When a Si atom (in C2H7O2Si; bonded to O and 2 C, and to O of the surface) of the adsorbed product of the step O-SiMe2(NMe2)* + H2O2 → O-SiMe2(OOH)* + HNMe2 (earlier: SiMe2(NMe2)2 binds at O-H and loses NMe2 as HNMe2) on hydroxylated α-cristobalite SiO₂(101) (single silanols, 4.9 OH/nm²) (adsorbate coverage of 0.61 per nm²) is calculated with r2SCAN on r2SCAN+rVV10 geometries (remark: the product may have lower forms), the ground-state q_Bader(Si) is 2.99 e, the Q_Bader of Si (final state, incl. core-hole charge) is 2.56 e and the Bader electrons gained by the adsorbate upon core-hole creation (overestimates the charge transfer) is 0.20.
When Li on Zn's site next to W on In's site in InGaZnO4 (space group P2/m) (Ga and Zn ordered in rows, charge +2, on the In site with 6 O at 2.15 to 2.21 Å) is calculated with DFT-r2SCAN, the Bader charge on a single In atom at 3.1 Å from the defect centre is 1.94 e, the Bader charge on a single Zn atom at 3.7 Å from the defect centre is 1.34 e, the Bader charge on a single O atom at 3.8 Å from the defect centre is -1.27 e, the Bader charge on a single In atom at 3.8 Å from the defect centre is 1.95 e, the Bader charge on a single O atom at 3.9 Å from the defect centre is -1.31 e and the Bader charge on a single Zn atom at 4.1 Å from the defect centre is 1.34 e.
When gaseous AlCl3 (name: aluminium trichloride) is calculated with ωB97X-D3(BJ), the Hirshfeld atomic charge of Al is 0.54 e and the charge on each chlorine atom by Hirshfeld partitioning is -0.18 e.
We ran DFT-r2SCAN on the Si_Cu + B_i defect complex in copper (space group Fm3̄m) (separated by 3.31 Å, 3 host atoms adjacent to both, 6 Cu around B, 108-site supercell) and found that its closest B-Cu contact is 1.92 Å.